monoclinic zirconium(IV) oxide [P2₁/c, no. 14], Ca_Zr-N_O complex, charge +2, spin 1/2, on the O site with 3 Zr at a mean 2.09 Å, about C1 symmetry, nucleus: Zr with 7 O at 2.04 to 2.32 Å, 3.12 Å from the atom with the most spin
functional: r2SCAN on HSE06 geometries
quadrupole coupling eQVzz/h of ⁹¹Zr: -36.5 MHz
net spin on the atom (in its Voronoi cell): 0.011 electrons